Simulation summary

| Formula | Space group | System | Functional | Remark | La–As bond-stretching force constant k (3 closest As among the neighbours of La and of its original site) [eV/Å²] | La–B bond-stretching force constant k (3 closest B among the neighbours of La and of its original site) [eV/Å²] | La–As bond-stretching force constant (4th closest As atom among the neighbours of La and of its original site) [eV/Å²] |
|---|---|---|---|---|---|---|---|
| cubic boron arsenide | F-43m | lanthanum substituting for boron (La_B), charge-neutral defect, La displaced from the lattice site after relaxation | r2SCAN meta-GGA | rough, as an atom is too loosely held to be harmonic; its structure depends on the supercell's size | 13.4 | 2.7 | 5.6 |